HSE06 predicts that O₇STe₂ (space group Pmn2₁) has a theoretical electronic band gap of 4.96 eV.
HSE06 predicts that AlN₄PZn₂ (space group Pmn2₁) has a ΔEf of -0.74 eV per atom.
r2SCAN predicts that AlNd₂Rh₂ (space group Cmce) (remark: 4f moments left out) has a magnetization M of 0.00 μB/atom.
r2SCAN+rVV10 gives the (010) face of Au₂S₃Si (space group C222) a γ_surf of 0.36 J/m².
r2SCAN predicts that LaNi₂ (space group P6/mmm) has a bulk modulus B0 of 92 GPa.
r2SCAN gives CaNiO₆Sm₂ (space group P2₁/c) (remark: 4f moments left out) a magnetization M of 0.00 μB/atom.
r2SCAN predicts that L12 Ni₃Sn has a bulk modulus B0 of 187 GPa.
HSE06 gives BaK₂SiTe₄ (space group I4̄2m) a theoretical electronic band gap of 1.81 eV.
r2SCAN predicts that W₃₅C₃₇H (space group P3m1) (no spin) has a theoretical density of 15.24 g/cm3, an atomisation energy per atom of 7.78 eV per atom and an electronic DOS g(EF) of 0.151 per eV per atom.
r2SCAN gives Mg₃Mn₂N₁₀Ti₅ (space group P2₁/m) a modulus of rigidity (G) of 165 GPa and a Young's modulus of elasticity of 398 GPa.
r2SCAN predicts that KNb₅O₈ (space group P4/m) has a magnetization M of 0.00 μB/atom.
PBEsol predicts that Sc3Hf11C13 (space group R-3m) has a bulk modulus B0 of 214 GPa.
r2SCAN gives Cᵢ in In₇Pd₁₆Y₆ (space group Fm3̄m) a relaxation volume Ω_rel of an interstitial carbon atom of -7.1 Å3 and a change in the cell's net magnetic moment due to a single carbon interstitial of 0.00 μ_B.
r2SCAN gives orthorhombic perovskite neodymium cobaltite a theoretical density of 7.75 g/cm3 and a decomposition energy (negative if stable) of -44 meV per atom. When NdCoO3 (Pnma) is measured, the density is 7.738 g/cm³ (perovskite, from unit-cell volume).
HSE06 predicts that AlInO₃ (space group R3c) has a volume per atom of 10.1 Å3/atom.
r2SCAN predicts that CaMg₂Pt (space group Pnma) has a theoretical density of 5.29 g/cm3, a decomposition energy (negative if stable) of -13 meV per atom, an atomisation energy per atom of 3.48 eV per atom and an electronic DOS g(EF) of 0.52 per eV per atom.